Computed values

In₂BiSe (001) [#141]; r²SCAN+rVV10; surface energy 0.41 J/m²
Ti4Ta2Nb5 [P-1], (03-1) surface; r2SCAN; surface energy 2.12 J/m²
LiCd2GaS4 [I-42m], (102) surface; r²SCAN+rVV10; surface energy 0.64 J/m²
Y₈As₄S₃ (001) [#12]; PBEsol; surface energy 0.75 J/m²